crystal & symmetry & system & functional & remark & result & measured \\
\hline
TaVS₅ & No. 107 & - & TPSS & - & near-Fermi-level density of states (DOS, window half-width ≈ 0.2 eV) 0.587 states/eV per atom & - \\
CuIn₄ & No. 139 & ε_[100] = -1.5%, uniaxial & DFT-r2SCAN & - & near-Fermi-level density of states (DOS, window half-width ≈ 0.2 eV) 0.399 states/eV per atom & - \\
W₂CoB₂ & No. 71 & - & DFT-PBE & - & near-Fermi-level density of states (DOS, window half-width ≈ 0.2 eV) 0.476 states/eV per atom & - \\
Hf₂ZrCN & No. 160 & - & SCAN & - & near-Fermi-level density of states (DOS, window half-width ≈ 0.2 eV) 0.693 states/eV per atom & - \\
Mn₂Co₂N & No. 65 & ε_[100] = +0.5%, uniaxial & DFT-PBE & - & near-Fermi-level density of states (DOS, window half-width ≈ 0.2 eV) 0.716 states/eV per atom; largest atomic spin magnetic moment 2.507 Bohr magnetons; total energy per atom referenced to zero strain 0.157 meV per atom; longitudinal stress in uniaxial tension (+) or compression (−) 0.816 GPa & - \\
alpha-zirconium & No. 194 & - & PBEsol+SOC & - & near-Fermi-level density of states (DOS, window half-width ≈ 0.2 eV) 1.020 states/eV per atom & - \\
BaVS3 & P63/mmc & +3% shear strain between [0001] and [1-100] & optB88-vdW & - & near-Fermi-level density of states (DOS, window half-width ≈ 0.2 eV) 0.708 states/eV per atom; spin polarisation near the Fermi level 81.35 %; largest atomic spin magnetic moment 0.755 Bohr magnetons & - \\
Ba₂TiVS₆ & No. 164 & under biaxial strain of +0.75% in the (0001) plane & DFT-PBE & doubtful & near-Fermi-level density of states (DOS, window half-width ≈ 0.2 eV) 0.328 states/eV per atom & - \\
SnCuO2 & - & sheet, +0.8% uniaxial strain along a shortest lattice vector & DFT-PBEsol & doubtful & near-Fermi-level density of states (DOS, window half-width ≈ 0.2 eV) 0.264 states/eV per atom & - \\
TiN (titanium nitride) & No. 225 & constrained to the HfN lattice & optB88-vdW & - & near-Fermi-level density of states (DOS, window half-width ≈ 0.2 eV) 0.571 states/eV per atom; average band velocity magnitude at E_F 5.509 10⁵ m/s; arithmetic mean of the Voigt and Reuss shear moduli 103.2 GPa; VRH Young's modulus 238.3 GPa; elastic tensor component C11 207.7 GPa; elastic tensor component C12 68.72 GPa & unstrained TiN (NaCl type, Fm-3m): Young's modulus = 390 GPa; unstrained TiN (cubic, Fm-3m): shear modulus = 192 GPa \\
CrAlB3 & Cm & -3% biaxial strain in the (001) plane, other dimensions held & DFT-PBE & doubtful & near-Fermi-level density of states (DOS, window half-width ≈ 0.2 eV) 0.165 states/eV per atom & - \\
bcc tantalum & - & under biaxial strain of +4.5% in the (110) plane & optB88-vdW & - & near-Fermi-level density of states (DOS, window half-width ≈ 0.2 eV) 1.480 states/eV per atom; average band velocity magnitude at E_F 5.383 10⁵ m/s; total energy per atom referenced to zero strain 50.05 meV per atom; mean biaxial stress (tension positive) 8.385 GPa & - \\
ScCu₂PS₂ & No. 139 & - & DFT-r2SCAN & - & near-Fermi-level density of states (DOS, window half-width ≈ 0.2 eV) 0.723 states/eV per atom & - \\
GaAlNAs & No. 25 & constrained to the GaAlNSb lattice & revTPSS & - & near-Fermi-level density of states (DOS, window half-width ≈ 0.2 eV) 0.243 states/eV per atom; average band velocity magnitude at E_F 7.911 10⁵ m/s & - \\
Co4HfZrSi4 & Cmmm & +1.5% biaxial strain in the (001) plane & DFT-PBEsol & doubtful: the k-mesh, or the interpolation on it, may be too coarse & near-Fermi-level density of states (DOS, window half-width ≈ 0.2 eV) 0.528 states/eV per atom & - \\
CoNiSi₂ & No. 25 & - & WC & - & near-Fermi-level density of states (DOS, window half-width ≈ 0.2 eV) 0.382 states/eV per atom; average band velocity magnitude at E_F 3.840 10⁵ m/s; spin polarisation near the Fermi level -23.65 %; largest atomic spin magnetic moment 0.306 Bohr magnetons & - \\
ordered SnSe₀.₅Te₁.₅ & No. 156 & - & rev-vdW-DF2 & - & near-Fermi-level density of states (DOS, window half-width ≈ 0.2 eV) 0.568 states/eV per atom & - \\
Pt₂BeSi & No. 225 & constrained to the Pt₂BeGa lattice & DFT-r2SCAN & - & near-Fermi-level density of states (DOS, window half-width ≈ 0.2 eV) 0.416 states/eV per atom; average band velocity magnitude at E_F 7.956 10⁵ m/s & - \\
Pd2Mg3 & P-3m1 & - & LAK & - & near-Fermi-level density of states (DOS, window half-width ≈ 0.2 eV) 0.364 states/eV per atom & - \\
Fe₂CoNi & No. 123 & - & revPBE & - & near-Fermi-level density of states (DOS, window half-width ≈ 0.2 eV) 1.146 states/eV per atom; average band velocity magnitude at E_F 2.467 10⁵ m/s; spin polarisation near the Fermi level -74.83 %; largest atomic spin magnetic moment 2.708 Bohr magnetons & - \\
AlRu & No. 166 & - & DFT-r2SCAN & - & near-Fermi-level density of states (DOS, window half-width ≈ 0.2 eV) 0.647 states/eV per atom; average band velocity magnitude at E_F 4.759 10⁵ m/s & - \\
LiAs & P63/mmc & - & DFT-PBE & doubtful & near-Fermi-level density of states (DOS, window half-width ≈ 0.2 eV) 0.395 states/eV per atom & - \\
CaSrRu₂O₆ & No. 225 & - & DFT-PBEsol & - & near-Fermi-level density of states (DOS, window half-width ≈ 0.2 eV) 0.499 states/eV per atom; spin polarisation near the Fermi level 8.76 %; largest atomic spin magnetic moment 1.119 Bohr magnetons & - \\
AuGaSe₂ & No. 156 & constrained to the AuScSe₂ lattice & PBE+D3(BJ) & - & near-Fermi-level density of states (DOS, window half-width ≈ 0.2 eV) 0.266 states/eV per atom & - \\